Calculated properties

| Compound | Space group | Case | Theory | Remark | Result |
|---|---|---|---|---|---|
| layered hexagonal AlN co-doped with 8.33 cat% Zn and 8.33 cat% Si, held flat | - | unstressed, disorder represented by a single Al40Zn4Si4N48 quasirandom cell | r²SCAN+rVV10 | not checked against measurements | energy relative to the wurtzite phase 257.3 meV per formula unit |
| splitting of adsorbed cyclo[CH(SiH2)CHCHCHCH] into adsorbed Cp and adsorbed SiH2 on the Si-terminated (111) facet of CoSi2 | - | - | r²SCAN+rVV10//rev-vdW-DF2 | the same calculation in rev-vdW-DF2 missed its lab check | E_a from the adsorbed reactant 0.26 eV |
| wurtzite Al0.67Sc0.33N in which Ti replaces 2.08% of the cations and C replaces 2.08% of the anions | - | unstressed, disorder represented by a single Al31Sc16TiCN47 quasirandom cell | r2SCAN | the same calculation in r2SCAN+rVV10 missed its lab check | ordinary component of the high-frequency dielectric tensor, E ⊥ c 5.10; ion-clamped dielectric constant parallel to c 5.33 |
| the gas-phase reaction AlEt3(thf) → AlEt3 + THF | - | thf: tetrahydrofuran | ωB97M(2)//PBE0-D3(BJ) | this method missed its lab check | DH_298 (bond dissociation enthalpy) 96.9 kJ/mol |
| Σ55 (756)[11-2] symmetric tilt grain boundary in bcc Ta | - | - | r2SCAN | - | r_void,max (void center to nearest nucleus) 2.24 Å |
| SiO2 on Si(001) | - | Si dangling bond (backed by three Si, a model of the Pb1 centre) with Al in place of the Si near the interface, 0.7 Å into the Si from interface 2 | r2SCAN | one site in one model; shallow levels aren't counted | single stable charge state over the full range of E_F in the Si gap 0.00 e |
| 4H-SiC | - | rhenium on the silicon site, h configuration on the Si sublattice, M(q = 0) = 1 μ_B, M(q = -1) = 0 μ_B | HSE06 + one-dimensional multiphonon theory | such values missed their lab check badly, and real capture can be far faster | direct MPE electron capture cross section at 300 K (initial charge 0) 6.1e-17 cm²; direct MPE electron capture cross section at 150 K (initial charge 0) 6.9e-17 cm²; direct MPE electron capture cross section at 450 K (initial charge 0) 6.4e-17 cm²; direct multiphonon rate coefficient for electron capture at T = 300 K into the defect with initial charge q = 0 1.2e-09 cm³/s; apparent activation energy for thermally activated electron capture, from σ_n(T) near 300 K, capture at charge 0 0.00 eV |
| amorphous In-Ga oxide (In:Ga = 1:5) | - | Ga atom (bonded to 5 O; 2.76 Å from the defect) at interstitial H (charge -1; as a hydroxyl; nearest metals Ga at 2.5 Å, In at 2.5 Å, Ga at 2.5 Å, Ga at 2.8 Å and In at 2.9 Å) | HSE06 on r²SCAN geometries | such values missed their lab check; a learned potential made the glass; metals trap two of the electrons, and in HSE06 such forms are almost never as stable as charge +1 | ⁷¹Ga quadrupolar coupling constant C_Q 22.6 MHz |
| TiN(100) (clean surface) | - | reaction WF6 → WF6* (between the inhibitors) at a full inhibitor layer of aniline (bound by aniline → C6H6N* + ½ H2; 4.5 per nm²), less one molecule per cell,, 1.78 nm² periodic slab, gas held at 10 Pa | transition-state theory on r²SCAN+rVV10 | not checked against measurements; from a constrained structure, not a true saddle; the adsorbed precursor is ionized, so this holds only at about one per cell; the top may be a constrained point on the way into the layer; with estimated vibrations | log10(r_net / s⁻¹) per site at 250 °C, competing reactions neglected 3.8; log10(r_net / s⁻¹) per site at 400 °C, competing reactions neglected 3.1; log10(r_net / s⁻¹) per site at 550 °C, competing reactions neglected 2.3 |
| LuAl2 | Fd-3m | Al_Lu–V_Lu defect complex | r2SCAN | this method missed its lab check on diffusion in compounds | effective defect formation energy in the stoichiometric compound at 300 °C 3.71 eV |
| amorphous In-Zn mixed oxide with a molar In-to-Zn ratio of 1:3 | - | O atom (bonded to 4 Zn; 3.74 Å from the defect) at interstitial H (charge +1; as a hydroxyl; nearest metals Zn at 2.3 Å, Zn at 2.3 Å, Zn at 2.5 Å, Zn at 2.5 Å and In at 2.6 Å) | LAK on r²SCAN geometries | such values missed their lab check; a learned potential made the glass | C_Q (e²qQ/h) of ¹⁷O 1.79 MHz |
| acac ligand loss from AlH2(acac)* to give AlH2* and acac* on NiAl(110) with Al/Ni termination | - | acac: acetylacetonate | optB88-vdW//rev-vdW-DF2 | this method puts whole depositions too far uphill | ΔE_rxn (species adsorbed separately) 0.98 eV |